S-site Br in Ag₂S [Cmcm] (-2.4% (001) epitaxial strain, dopant fraction 1/8) was studied in PBEsol, where its mean distance from the doped site to its 5 nearest neighbours equals 2.793 Å and its change in volume per atom equals 0.727 %.
a MoPt2-type VNi₂(001) slab (7.5 Å thick layer) was studied in LDA, where its surface energy equals 3.58 J/m2.
The neutral B interstitial in ordered W₀.₅Mo₀.₅N [P3m1] (36-atom simulation cell) was studied in PBE, where its density of states within about 0.4 eV of the Fermi level equals 0.571 states/eV per atom.
Within r²SCAN, the (100) surface of In3GaTe2Se2 [C2] (12.2 Å film) (remark: doubtful: the cells may differ in a second way, such as a distortion that only some of them made, so their differences needn't come from the stated change) is found to have an ionization potential of 5.19 eV.
Ti2HfCN2 [Imm2] was studied in PET-OMat-S (machine-learned potential), where its lowest optical phonon at the zone centre (negative if imaginary) equals 178.1 cm⁻¹.
Within PBE, a film, in (001) orientation, of NaHg (~8 Å thick) is found to have a work function of 2.96 eV.
Within PW91, N-site C in hexagonal InN (dopant: C, 25%) (remark: doubtful) is found to have a net spin moment of the cell of 0.311 μB and a largest spin moment on one atom of 0.169 μB.
a pyrite-type SiP₂(001) slab (8.5 Å thick layer) was studied in r²SCAN, where its density of states within about 0.2 eV of the Fermi level equals 0.059 states/eV per atom.
Within PBEsol, the neutral H interstitial in Ti₃VO₈ [Cmmm] (24-atom simulation cell) (remark: doubtful: the average over energy may be far from the value at the Fermi level itself, and can even change the other way) is found to have a spin polarisation near the Fermi level of 82.77 %.
Within PBE, HfTa3Nb2N6 [Cm] is found to have a mean distance from Nb to its 6 nearest neighbours of 2.264 Å and a mean distance from Ta to its 6 nearest neighbours of 2.215 Å.
an AuBi₂(111) slab [Fm-3m] (4.1 Å thick layer) was studied in PW91, where its work function equals 4.07 eV.
The (010) surface of PtPd3Ni2Si3 [Amm2] (5.3 Å film) was studied in PBEsol, where its surface energy equals 2.15 J/m2.
Experimentally, MgO (Fm-3m) has an ionisation energy of 6.7 eV (MIES). a wurtzite MgO(11-20) slab [P6₃mc] (5.0 Å thick layer) was studied in r²SCAN+D4, where its ionization potential equals 5.59 eV.
Hf₄BNO₂ [P2/m] was studied in PBEsol, where its density of states within about 0.4 eV of the Fermi level equals 0.290 states/eV per atom and its energy of mixing from Hf2BO and Hf2NO in the R-3m structure equals -44.99 meV/atom.
Within PBE+D3, Cl substituting for Te in ZnTe [R3m] (under +2% of biaxial strain in the (111) plane, 25% Cl) (remark: doubtful) is found to have a net spin moment of the cell of 0.001 μB and a largest spin moment on one atom of 0.000 μB.
A freestanding sheet of HfTe₂ [P6₃mc] (1 ML) was studied in PBE+D3(BJ), where its mean distance to the nearest neighbour equals 2.879 Å, its height between the outermost atoms equals 3.591 Å and its lattice constant a equals 3.898 Å.